Within r2SCAN+rVV10, a free-standing (010) film of 12 cation layers cut from polar orthorhombic (Pca21) HfO2 (polar axis c, bare) (remark: not checked against measurements) is found to have a surface stress fxx (x along the 5.04 Å cell edge, tensile > 0) of -2.17 N/m, an in-plane surface stress normal to the 5.04 Å lattice vector (positive = tensile) of 1.20 N/m and a magnitude of the surface stress fxy (x along the 5.04 Å cell edge) of 0.00 N/m.
Within r2SCAN+rVV10, an isolated slab with 4 metal-atom layers built from bulk ferroelectric Pca21 Hf0.5Zr0.5O2 in the (101) orientation (polar axis along c, alternating Hf and Zr planes, 1 OH⁻ adsorbed on the positive surface and 1 H⁺ on the negative surface per 37 Å² cell) (remark: not checked against measurements) is found to have a surface stress fxx (x along the 5.04 Å cell edge, tensile > 0) of 0.10 N/m, an in-plane surface stress normal to the 5.04 Å lattice vector (positive = tensile) of 3.08 N/m and a magnitude of the surface stress fxy (x along the 5.04 Å cell edge) of 0.94 N/m.